At the PBEsol level, ordered Ga₀.₅Al₀.₅P (C2/m) (under 1 GPa) shows a lowest optical phonon at the zone centre (negative if imaginary) of 69.31 cm⁻¹.
At the LDA level, CoCuPt₈ (Cmmm) (remark: doubtful: it includes the strain energy of another functional's geometry) shows a formation energy of 0.00 eV per atom.
At the HSE06 level, Al₃PtSi₂Y₃ (P6̄2m) shows a volume of 19.2 Å³ per atom.
According to MACE-MPA-0 (machine-learned potential), ScCuO2 (P-421m) has a lowest optical phonon at the zone centre (negative if imaginary) of 51.69 cm⁻¹.